HfO₂ (Pca2₁, #29), (Zr_Hf–C_O) defect complex, charge -1, spin 1/2, on the O site with 4 Hf at a mean 2.18 Å, about C1 symmetry, nucleus: Hf with 6 O at 2.08 to 2.31 Å and 1 C at 2.22 Å, 2.22 Å from the atom with the most spin by HSE06 (remark: this charge is never the stable one; the electron may be partly the host's own; the isotropic part lacks core polarization) → ¹⁷⁷Hf Fermi contact hyperfine interaction 81.8 MHz, ¹⁷⁷Hf dipolar HFC A_dip (A∥ = A_iso + 2A_dip) 11.7 MHz